According to r2SCAN+rVV10, CoGa3O6 in P-6m2 has a shear modulus of elasticity of 76 GPa and a modulus of elasticity in tension of 204 GPa. According to r2SCAN+rVV10, Co2B2O3Se3 in P3 has a formation energy of -1.38 eV atom⁻¹.